Calculated properties

We ran transition-state theory on optB88-vdW//r2SCAN+rVV10 on the reaction [C6H4N3]* + HfCl4 → Cl* + [C6H4N3]HfCl3 at a full inhibitor layer of benzotriazole (bound by benzotriazole + OH* → C6H4N3* + H2O; 2.1 per nm²), less one molecule per cell, on amorphous SiO2 with 4.1 OH per nm² (1.45 nm² cell, gas at 10 Pa) (remark: not checked against measurements; an unconfirmed saddle; one patch of a glass that a learned potential made; the reference layer relaxed to a lower form; the slab has a lower form; with estimated vibrations) and found that its log10(k/s⁻¹) from the adsorbed state at 250 °C is -2.6. We ran transition-state theory on HSE06-D3(BJ)//r2SCAN+rVV10 on the reaction [C2F3O2]* + Hf(NMe2)4 → NMe2* + [C2F3O2]Hf(NMe2)3* (Hf(NMe2)4 = tetrakis(dimethylamido)hafnium) at a full inhibitor layer of CF3COOH (bound by CF3COOH + OH* → C2O2F3* + H2O; 4.2 per nm²), less one molecule per cell, on amorphous HfO2 with 6.7 OH/nm² (10 Pa gas pressure, 1.19 nm² cell) (remark: not checked against measurements; from a constrained structure, not a true saddle; one patch of a glass that a learned potential made; the constraint may raise the top; with estimated vibrations) and found that its log10(k/s⁻¹) from the adsorbed state at 250 °C is 0.3. We ran transition-state theory on ωB97M-V//r2SCAN+rVV10 on the reaction [C2H3O2]* + Ru(EtCp)2 → EtCp* + [C2H3O2]Ru(EtCp) (Ru(EtCp)2 = bis(ethylcyclopentadienyl)ruthenium) at a full inhibitor layer of acetic acid (bound by AcOH + NH2* → C2H3O2* + NH3; 4.3 per nm²) on amorphous Si3N4 with 4.3×10¹⁴ cm⁻² NH2 and 4.3×10¹⁴ cm⁻² NH (10 Pa gas pressure, 1.16 nm² cell) (remark: not checked against measurements; from a constrained structure, not a true saddle; its edge-sharing tetrahedra may be unusually reactive; one patch of a glass that a learned potential made; the slab has a lower form; with estimated vibrations) and found that its log10(k/s⁻¹) from the adsorbed state at 250 °C is -44.3. We ran transition-state theory on optB88-vdW//r2SCAN+rVV10 on the reaction Mo(cht)(CO)3 → Mo(cht)(CO)2* + CO* (Mo(cht)(CO)3 = tricarbonyl(cycloheptatriene)molybdenum) at a full inhibitor layer of butanethiol (bound by BuSH → C4H9S* + ½ H2; 5.6 per nm²) on bare TiN(100) slab (10 Pa gas pressure, 1.78 nm² cell) (remark: not checked against measurements; from a constrained structure, not a true saddle; its electronic state is in doubt; the reference layer relaxed to a lower form; with estimated vibrations) and found that its log10(k/s⁻¹) from the adsorbed state at 250 °C is -56.0. We ran transition-state theory on optB88-vdW//r2SCAN+rVV10 on the reaction RuCpEt(CO)2 → Ru(C5H5)Et(CO)* + CO (RuCpEt(CO)2 = dicarbonyl(cyclopentadienyl)(ethyl)ruthenium) on amorphous TiO2 with 4.1 OH per nm² (1.46 nm² cell, gas at 10 Pa) (remark: r2SCAN+rVV10 missed its lab check on sticking probabilities; one patch of a glass that a learned potential made; with estimated vibrations) and found that its log10(k/s⁻¹) from the adsorbed state at 250 °C is -6.7. We ran transition-state theory on ωB97M-V//r2SCAN+rVV10 on the reaction O-[C4H12NSi]* + HfCl4 → O-HfCl3* + [C4H12NSi]Cl at a full inhibitor layer of bis(dimethylamino)dimethylsilane (bound by SiMe2(NMe2)2 + H* → SiC4H12N* + C2H7N; 3.1 per nm²) on amorphous Ta2O5 with 4.7 OH per nm² (1.27 nm² cell, gas at 10 Pa) (remark: not checked against measurements; one patch of a glass that a learned potential made; the slab has a lower form; with estimated vibrations) and found that its log10(k/s⁻¹) from the adsorbed state at 250 °C is -1.6. When the reaction Ti(NMe2)4 → C8H23N4Ti* + H* (by C-H scission; Ti(NMe2)4 = tetrakis(dimethylamido)titanium) at a full inhibitor layer of acetylacetone (enol) (bound by Hacac → C5H7O2* + ½ H2; 2.5 per nm²) on clean Ru(0001) (10 Pa gas pressure, 1.57 nm² cell) is calculated with transition-state theory on rev-vdW-DF2//r2SCAN+rVV10 (remark: not checked against measurements; the inhibitors move aside, over an unknown barrier; with estimated vibrations), the log10(k/s⁻¹) from the adsorbed state at 250 °C is -5.7. We ran transition-state theory on rev-vdW-DF2//r2SCAN+rVV10 on the reaction O-H* + Ru(EtCp)2 → O-Ru(EtCp)* + EtCpH (Ru(EtCp)2 = bis(ethylcyclopentadienyl)ruthenium) on a-Si2N2O (NH2: 1.7 nm⁻², OH: 3.4 nm⁻², NH: 3.4 nm⁻²) (10 Pa gas pressure, 1.18 nm² cell) (remark: this method missed its lab check on sticking probabilities; its edge-sharing tetrahedra may be unusually reactive; one patch of a glass that a learned potential made; the slab has a lower form) and found that its log10(k/s⁻¹) from the adsorbed state at 250 °C is -6.5. We ran transition-state theory on rev-vdW-DF2//r2SCAN+rVV10 on the reaction Hf(NMe2)4 → Hf(NMe2)3* + NMe2* (Hf(NMe2)4 = tetrakis(dimethylamido)hafnium) at a full inhibitor layer of 3-hexyne (bound by hexyne → C6H9* + ½ H2; 3.4 per nm²), less one molecule per cell, on clean Co(0001) (10 Pa gas pressure, 1.47 nm² cell) (remark: not checked against measurements; from a constrained structure, not a true saddle; with estimated vibrations) and found that its log10(k/s⁻¹) from the adsorbed state at 250 °C is -11.5. When the reaction Si2H6 → SiH2(SiH3)* + H* (opening one of the surface's Si-Si bonds) on Si(100)-(2×1) with Cl-Si-Si-Cl surface dimers (one Cl per dimer atom) (10 Pa gas pressure, 1.18 nm² cell) is calculated with transition-state theory on optB88-vdW//r2SCAN+rVV10 (remark: r2SCAN+rVV10 missed its lab check on sticking probabilities; a higher saddle may lie on the way; a lower, reacted state exists; with estimated vibrations), the log10(k/s⁻¹) from the adsorbed state at 250 °C is -9.1. When the reaction Ru(tmm)(CO)3 → Ru(tmm)(CO)2* + CO (Ru(tmm)(CO)3 = tricarbonyl(trimethylenemethane)ruthenium) at a full inhibitor layer of trimethoxy(propyl)silane (bound by Si(nPr)(OMe)3 + H* → SiC5H13O2* + CH4O; 2.0 per nm²) on amorphous WO3 with an OH density of 4.1 nm⁻², as a model of native W oxide (10 Pa gas pressure, 1.46 nm² cell) is calculated with transition-state theory on optB88-vdW//r2SCAN+rVV10 (remark: not checked against measurements; an unconfirmed saddle; one patch of a glass that a learned potential made; with estimated vibrations), the log10(k/s⁻¹) from the adsorbed state at 250 °C is -6.8. When the reaction [C5H13O2Si]* + Ru(tmm)(CO)3 → [C5H13O2Si]Ru(tmm)(CO)2* + CO (Ru(tmm)(CO)3 = tricarbonyl(trimethylenemethane)ruthenium) at a full inhibitor layer of trimethoxy(propyl)silane (bound by Si(nPr)(OMe)3 → SiC5H13O2* + CH2O* + ½ H2; 2.0 per nm²) on bare Mo(110) (1.54 nm² cell, gas at 10 Pa) is calculated with transition-state theory on rev-vdW-DF2//r2SCAN+rVV10 (remark: not checked against measurements; from a constrained structure, not a true saddle; with estimated vibrations), the log10(k/s⁻¹) from the adsorbed state at 250 °C is -7.7. When the reaction HfCpCl3 → Hf(C5H5)Cl2* + Cl* (HfCpCl3 = trichloro(cyclopentadienyl)hafnium) at a full inhibitor layer of acetic acid (bound by AcOH → C2H3O2* + ½ H2; 7.4 per nm²), less one molecule per cell, on clean W(110) (10 Pa gas pressure, 1.48 nm² cell) is calculated with transition-state theory on optB88-vdW//r2SCAN+rVV10 (remark: not checked against measurements; its electronic state is in doubt; the inhibitors move aside, over an unknown barrier; with estimated vibrations), the log10(k/s⁻¹) from the adsorbed state at 250 °C is -12.1. We ran transition-state theory on rev-vdW-DF2//r2SCAN+rVV10 on the reaction [C2H3O2]* + MoCl5 → Cl* + [C2H3O2]MoCl4* at a full inhibitor layer of acetic acid (bound by AcOH → C2H3O2* + ½ H2; 6.7 per nm²), less one molecule per cell, on bare Cu(111) (1.48 nm² cell, gas at 10 Pa) (remark: not checked against measurements; from a constrained structure, not a true saddle; the adsorbed precursor is ionized, so this holds only at about one per cell; the rate leaves out the wait in a deeper state, so may be far too fast; the top may be a constrained point on the way into the layer; with estimated vibrations) and found that its log10(k/s⁻¹) from the adsorbed state at 400 °C is 7.0. When the reaction Mo(cht)(CO)3 → Mo(cht)(CO)2* + CO (Mo(cht)(CO)3 = tricarbonyl(cycloheptatriene)molybdenum) at a full inhibitor layer of acetic acid (bound by AcOH + OH* → C2H3O2* + H2O; 5.4 per nm²), less one molecule per cell, on amorphous Al2O3 with 7.2 OH/nm² (10 Pa gas pressure, 1.11 nm² cell) is calculated with transition-state theory on rev-vdW-DF2//r2SCAN+rVV10 (remark: not checked against measurements; a spectator ligand has slipped on or left its metal; one patch of a glass that a learned potential made; the reference layer relaxed to a lower form; the slab has a lower form; with estimated vibrations), the log10(k/s⁻¹) from the adsorbed state at 250 °C is -15.7. When the reaction O-[C3H9Si]* + MoO2Cl2 → O-MoOCl2(O[C3H9Si])* at a full inhibitor layer of (dimethylamino)trimethylsilane (bound by SiMe3(NMe2) + H* → SiC3H9* + C2H7N; 2.7 per nm²) on amorphous MoO3 with 4.1 OH per nm² (a model of molybdenum's native oxide) (1.46 nm² cell, gas at 10 Pa) is calculated with transition-state theory on optB88-vdW//r2SCAN+rVV10 (remark: not checked against measurements; from a constrained structure, not a true saddle; one patch of a glass that a learned potential made; with estimated vibrations), the log10(k/s⁻¹) from the adsorbed state at 400 °C is 5.7. We ran transition-state theory on optB88-vdW//r2SCAN+rVV10 on the reaction O-H* + Hf(NMe2)4 → O-Hf(NMe2)3* + HNMe2 (Hf(NMe2)4 = tetrakis(dimethylamido)hafnium) at a full inhibitor layer of bis(dimethylamino)dimethylsilane (bound by SiMe2(NMe2)2 + H* → SiC4H12N* + C2H7N; 2.3 per nm²) on hydroxylated m-ZrO2(-111) surface (4.5 bridging OH/nm²) (10 Pa gas pressure, 1.33 nm² cell) (remark: not checked against measurements; from a constrained structure, not a true saddle; the reference layer relaxed to a lower form; with estimated vibrations) and found that its log10(k/s⁻¹) from the adsorbed state at 250 °C is -46.5.